First-principles data

When a two-dimensional structure of SnHfS2Se2 is calculated with BLYP, the work function φ is 5.77 eV. We ran GGA-PBE on a two-dimensional structure of Mn2P2S3Te3 (in-plane ε_xx = ε_yy = +4%) (remark: doubtful) and found that its work function φ is 5.02 eV. We ran HSE on a two-dimensional structure of SnSeTe (remark: doubtful: this k-mesh is coarse for a metal) and found that its work function φ is 5.44 eV. When a two-dimensional structure of MoNbSe4 is calculated with r²SCAN, the work function φ is 5.66 eV. We ran GGA-PBE on a sheet of NiCoSeTe (remark: doubtful) and found that its work function φ is 4.37 eV. We ran GGA-PBE on a two-dimensional structure of TaWNbS6 and found that its work function φ is 5.77 eV. When a two-dimensional structure of ReSSe is calculated with r²SCAN (remark: doubtful), the work function φ is 4.24 eV. We ran LDA on a two-dimensional structure of In2Te3 (in-plane ε_xx = ε_yy = +2.25%) and found that its work function φ is 5.64 eV. We ran revPBE on a sheet of TiVSnS6 and found that its work function φ is 5.72 eV. When a two-dimensional structure of WSe2 (in-plane ε_xx = ε_yy = +1.2%) is calculated with GGA-PBE, the work function φ is 5.05 eV. We ran GGA-PBEsol on a two-dimensional structure of CrCoS2Br2 (remark: doubtful) and found that its work function φ is 5.55 eV. When a two-dimensional structure of AgF2 is calculated with HSE (remark: doubtful: this k-mesh is coarse for a metal), the work function φ is 7.58 eV.